Simulation summary

Compound, Space group, Case, Functional, Remark, Result
HCOO(ads) → HCO(ads) + O(ads) on the Mo(110) surface, -, -, RPBE//rev-vdW-DF2, -, "ETS − EIS, with the adsorbed reactant as initial state 0.19 eV"
amorphous In-Ga-Zn oxide (In:Ga:Zn = 5:1:6), -, "Ga atom (bonded to 4 O; 3.17 Å from the defect) at an O vacancy (charge +2; the missing O was bonded to 2 In and 2 Zn; nearest metals Zn at 1.9 Å, In at 2.2 Å, In at 2.3 Å, Zn at 2.6 Å and Ga at 3.2 Å)", r²SCAN, such values missed their lab check; a learned potential made the glass, C_Q (e²qQ/h) of ⁷¹Ga 27.3 MHz; quadrupole asymmetry parameter η 0.03
low-density a-InGaZnO4 (ρ = 4.75 g/cm³), -, "Zn atom (bonded to 4 O at 1.89 to 2.15 Å), defect-free, melt-quenched sample 1", r2SCAN with semicore states, such values missed their lab check; a learned potential made the glass, ⁶⁷Zn C_Q 29.3 MHz
bare W(110) surface, -, "reaction Zr(NMe2)4 → Zr(NMe2)3* + NMe2* (Zr(NMe2)4 = tetrakis(dimethylamido)zirconium) at a full inhibitor layer of bis(dimethylamino)dimethylsilane (bound by SiMe2(NMe2)2 → SiC4H12N* + C2H6N*; 1.3 per nm²), slab cell with a surface area of 1.48 nm²", rev-vdW-DF2//r2SCAN+rVV10, "not checked against measurements; the inhibitors move aside, over an unknown barrier", "transition-state level, with the zero of energy at the separated reactants 1.35 eV; barrier height measured from the adsorbed state 2.02 eV; ΔE‡ shift of the TS level by the inhibitor (inhibited − uninhibited, best site on each) 4.51 eV"
reaction CHCHCH(O)CHCCC* + O* → CCHCH(O)CHCCC* + OH* on the Ru(10-11) surface, -, -, RPBE//rev-vdW-DF2, a much lower path may exist, energy barrier measured from the isolated adsorbed reactants 1.56 eV
Mo((CH3)3CNH2)((CH3)3CN)(NH2) adsorbed on Mo/N-terminated β-Mo2N(001), -, -, RPBE//rev-vdW-DF2, the same calculation in rev-vdW-DF2 missed its lab check, "formation energy relative to Mo(s), CH4(g), NH3(g) and H2(g) 6.56 eV"
4H-SiC (P63mc) at a substitutional Al doping level of 3.8×10²⁰/cm³ (0.781% of Si lattice sites), -, "periodically repeated neutral dopants, h site coordinated by 4 C, r2SCAN lattice constants of the pristine host, site symmetry 3m, no SOC", TASK on r2SCAN geometries, "the same calculation in HSE06 missed its lab check; another form is close in energy, and other methods may prefer it", m*_opt (holes) 1.18 mₑ; Drude plasma frequency 0.664 eV
"freestanding HfO2 membrane with (101) faces and 8 cation layers, derived from the tetragonal P42/nmc polymorph", -, "indexed with a = 3.6 Å, b = 3.6 Å, c = 5.2 Å, 4 × (O → 2 F) per 45 Å² surface cell on each side", r2SCAN+rVV10, not checked against measurements; it may have no barrier to the lower form; only metastable, ECoN in cation layer 1 (numbered from the side with the higher vacuum level) 6.9; ECoN in cation layer 2 (numbered from the side with the higher vacuum level) 6.1; ECoN in cation layer 3 (numbered from the side with the higher vacuum level) 6.6; ECoN in cation layer 4 (numbered from the side with the higher vacuum level) 6.7; ECoN in cation layer 5 (numbered from the side with the higher vacuum level) 6.7; ECoN in cation layer 6 (numbered from the side with the higher vacuum level) 6.5
2H-WSe2, -, "chlorine dopant on a selenium site next to a selenium-site vacancy, 2H polytype, at the measured lattice, charge +1, atom: Cl with 3 W at 2.43 Å, part of the defect", r2SCAN ΔSCF, "such values missed their lab check, which had only other elements", Cl 2p binding energy minus that of chlorine substituting for selenium in charge state +1 0.00 eV; Cl 2p initial-state CLS vs. Cl_Se (q = +1) 0.01 eV; Cl 2p XPS shift due to final-state effects (referenced to chlorine substituting for selenium in the +1 charge state) -0.01 eV
"amorphous multicomponent oxide with In, Ga and Zn cations in a mole ratio of 2:3:1", -, "O atom (bonded to 2 In and 1 Ga; 3.14 Å from the defect) at an O vacancy holding two H (charge +2; as one H on metal and a hydroxyl; the missing O was bonded to 2 In, 1 Ga and 1 Zn; nearest metals Ga at 1.8 Å, In at 2.2 Å, Zn at 2.5 Å, In at 2.5 Å and In at 3.6 Å)", r²SCAN, "not checked against measurements; a learned potential made the glass; without the cell's charged background, about 0.2 eV higher per unit of positive charge; with the core hole its sign may differ", "ΔEB(O 1s, initial state) with respect to the pristine-film O average 0.13 eV; defect-induced initial-state shift in the O 1s binding energy of the same atom 0.10 eV"
α-cristobalite SiO2(101) surface with 2.4 OSi(CH3)3 and 2.4 OH groups per nm², -, "Cl atom (in BCl2; bonded to B; one of 2 alike) of reacted BCl3 (split into CH3BCl2 (with CH3 from the slab, with no bond to the surface) and Cl (on Si)), θ = 0.61 nm⁻²", PBEsol ΔSCF on r2SCAN+rVV10 geometries, not checked against measurements; one of several forms of this termination; other products may be lower, Cl 2p3/2 core-level shift (CLS) from the line of Cl bound to B in gas-phase BCl3 -1.82 eV
HfO2/SiO2 on (001) Si0.5Ge0.5 coherently strained to silicon, -, Si atom (bonded to 2 Si at 2.31 to 2.38 Å and 2 Ge at 2.37 to 2.41 Å; 1.8 Å into the Si0.5Ge0.5 from the Si0.5Ge0.5/SiO2 interface at the channel's lower face) in a stack, HSE, one small model of the interface; the alloy is an ordered stand-in, IAO partial charge on Si in the ground state -0.11 e
"amorphous multicomponent oxide with In, Ga and Zn cations in a mole ratio of 2:1:3", -, "O atom (bonded to 2 In and 1 Ga; 3.94 Å from the defect) at interstitial H (charge -1; as a hydroxyl; nearest metals Zn at 2.4 Å, Ga at 2.5 Å, In at 2.7 Å, In at 2.7 Å and In at 2.7 Å)", r²SCAN, "not checked against measurements; a learned potential made the glass; metals trap two of the electrons, and in HSE06 such forms are almost never as stable as charge +1; includes a lasting rearrangement of the glass; without the cell's charged background, about 0.2 eV higher per unit of positive charge; with the core hole its sign may differ", "ΔEB(O 1s, initial state) with respect to the pristine-film O average -0.32 eV; defect-induced initial-state shift in the O 1s binding energy of the same atom -0.37 eV"
Ru(0001) (clean) vs. a-SiO2 (4.1 OH nm⁻²), -, "initial uptake of triethylaluminium with no inhibitor, P_prec = 10 Pa", transition-state theory on r2SCAN+rVV10 (no better than guessing on published processes), "this method missed its lab check on sticking probabilities; first steps on ideal surfaces, not a film's selectivity; one patch of a glass that a learned potential made; the slab has a lower form; this approach missed its lab check on selectivity; uptake on Ru(0001) may be too high", log10 of the uptake rate ratio of Ru(0001) to SiO2 at 150 °C 0.0; log10 of the uptake rate ratio of Ru(0001) to SiO2 at 250 °C 0.0; log10 of the uptake rate ratio of Ru(0001) to SiO2 at 350 °C 0.0
"amorphous multicomponent oxide with In, Ga and Zn cations in a mole ratio of 4:2:3", -, "O atom (bonded to 2 In and 2 Zn at 1.98 to 2.25 Å), defect-free, melt-quenched sample 6", r²SCAN, such values missed their lab check; a learned potential made the glass, ¹⁷O C_Q 2.47 MHz; quadrupole asymmetry parameter η 0.30
sinoite (Si2N2O), -, "phosphorus dopant on a silicon site, charge 0, spin 1/2, about C1 symmetry, nucleus: Si with 1 O at 1.65 Å and 3 N at 1.72 to 1.73 Å, 3.02 Å from the atom with the most spin", PBEsol on HSE06 geometries, this charge is never the stable one; the isotropic part lacks core polarization, isotropic part of the ²⁹Si hyperfine tensor 4.47 MHz; ²⁹Si anisotropic HFCC A_aniso (A∥ = A_iso + 2A_aniso) -1.14 MHz
gas-phase reaction NiI2 → NiI + I, -, -, r2SCAN+rVV10//PBE0-D3(BJ), not checked against measurements; spin-orbit coupling is treated only roughly, reaction enthalpy at 298 K 286.7 kJ/mol
solid C4H11ClGe (SMILES [CH3][Ge]([CH3])([CH3])[CH2]Cl), -, "molecular crystal, space group Pna21, 4 formula units per primitive cell, hypothetical packing copied from the Si analogue", rev-vdW-DF2, this method missed its lab check on differences between like compounds; melting and decomposition are ignored; this functional's sublimation energies depend on the pseudopotentials, log10 of the vapor pressure in Pa at -100 °C -2.2; log10 of the vapor pressure in Pa at -50 °C 1.6; log10 of the vapor pressure in Pa at 0 °C 4.0; log10 of the vapor pressure in Pa at 25 °C 4.9; T_sub at a vapor pressure of 1 Torr 232 K
Pd substituting for S in free-standing monolayer 1T-SnS2, -, -, HSE, "such sites, shapes and spins missed their lab check", "spin magnetic moment per supercell, charge state +2 0.0 μ_B; distance from Pd to the nearest S atom, charge state q = +2 2.50 Å; QB(Pd) at q = +2 0.04 e; spin magnetic moment per supercell, charge state +1 1 μ_B; distance from Pd to the nearest Sn atom, charge state q = +1 2.68 Å; QB(Pd) at q = +1 -0.21 e"
RhCl(PF3)* → Rh(PF3)* + Cl* on Al/Rh-terminated RhAl(110), -, -, rev-vdW-DF2, this method missed its lab check; the saddle has no imaginary mode on a rigid slab, "ETS − EIS, with the adsorbed reactant as initial state 0.35 eV"
AlWB, Cmcm, -, r²SCAN, not checked against measurements, areal ballistic conductance for transport normal to the (111) plane 0.377 ×10¹⁵ S/m²; direction-averaged specific Sharvin conductance 0.328 ×10¹⁵ S/m²
gas-phase dissociative ionization e⁻ + CoCl2(NHMe2) → CoCl2⁺ + HNMe2 + 2 e⁻, -, -, r2SCAN-D4//ωB97X-D3(BJ), not checked against measurements, thermodynamic energy threshold E_thr at 0 K 11.29 eV
zinc blende InP, -, zinc interstitial, DD-RSH-CAM, this charge state isn't settled, "shortest Zn–P separation, defect charge +2 2.49 Å"
Sr-Hf co-doped wurtzite GaN with 4.17% Sr and 4.17% Hf on the cation sites, -, "σ = 0, single SQS configuration, Ga44Sr2Hf2N48", GGA-PBEsol, not checked against measurements, cell parameter a 3.231 Å; lattice parameter c 5.226 Å
"amorphous multicomponent oxide with In, Ga and Zn cations in a mole ratio of 1:2:1", -, "O atom (neighbours Ga at 1.89 Å (which has 4 O), Ga at 1.89 Å (4 O), Ga at 1.98 Å (5 O)), defect-free, melt-quenched sample 3", r²SCAN, not checked against measurements; a learned potential made the glass, "ΔEB(O 1s, initial state) with respect to the pristine-film O average 0.33 eV"
TiAl3, I4/mmm, "interstitial Cl, under 1 bar each of HCl and H2, if no compound forms", r²SCAN, not checked against measurements, base-10 logarithm of the solid solubility of chlorine at 100 °C in atoms per matrix atom -68.4; base-10 logarithm of the solid solubility of chlorine at 400 °C in atoms per matrix atom -40.3; base-10 logarithm of the solid solubility of chlorine at 800 °C in atoms per matrix atom -27.1
Si(001) with an overlayer of SiO2 (model 2), -, O atom (bonded to 2 Si at 1.64 Å with an angle of 158°; 3.9 Å from the defect's centre; 2.5 Å into the amorphous SiO2 from the interface) at a regular Si-Si bond with added H and OH (charge 0; 0.6 Å into the Si from the interface) in a stack, HSE, one small model of the interface, IAO partial charge on O in the ground state -0.92 e
hydroxylated monoclinic ZrO2(-111) with 4.5 bridging OH nm⁻², -, "reaction O-H* + MoO2Cl2 → O-MoO2Cl* + HCl, A = 1.33 nm², P = 10 Pa", transition-state theory on rev-vdW-DF2//r2SCAN+rVV10, not checked against measurements, Arrhenius activation energy for product desorption into the gas phase at 250 °C 0.54 eV; decadic logarithm of the rate constant for release of the gaseous product from the surface in s⁻¹ at 250 °C 10.2
GaAs, F-43m, "ordered alloy with Sb on 1 of 4 As sites, neutral Ga4As3Sb cell of symmetry P-43m, in shear on (111) along [11-2], other stresses relaxed", r²SCAN, -, strain perpendicular to the slip plane at a shear strain of 42% -1.3 %
Mn (single atom) / free-standing 1L h-BN with tetravacancy (1 N + 3 adjacent atoms missing), -, -, RPBE on r2SCAN+rVV10 geometries, the same calculation in r2SCAN+rVV10 missed its lab check, "E_bind at the most favourable binding site, free-atom reference, positive when bound 6.15 eV; ΔE_min (ref. adatom on pristine sheet) -6.22 eV"
reaction C2H2* → 2 CH* on Si-terminated hexagonal MoSi2(10-11), -, -, harmonic transition-state theory on optB88-vdW//rev-vdW-DF2, the same calculation in rev-vdW-DF2 missed its lab check on barriers; a much lower path may exist, log10 of the forward rate constant in s⁻¹ at 200 °C -3.6; log10 of the forward rate constant in s⁻¹ at 300 °C -0.6; log10 of the forward rate constant in s⁻¹ at 400 °C 1.5; log10 of the reverse reaction rate per site in s⁻¹ at unit coverages and 300 °C 0.8; log10 of the reactive sticking coefficient at 300 °C 0.0
gaseous Pt(CO)2(NH3), -, name: amminedicarbonylplatinum, ωB97M-V//ωB97X-D3(BJ), -, weight of Pt-centered 5d orbitals in the vertical-ionization hole orbital 53 %; weight of C-centered 2p orbitals in the vertical-ionization hole orbital 11 %; weight of O-centered 2p orbitals in the vertical-ionization hole orbital 9 %; weight of N-centered 2p orbitals in the vertical-ionization hole orbital 9 %; weight of Pt-centered 6s orbitals in the vertical-ionization hole orbital 8 %; weight of C-centered 2s orbitals in the vertical-ionization hole orbital 6 %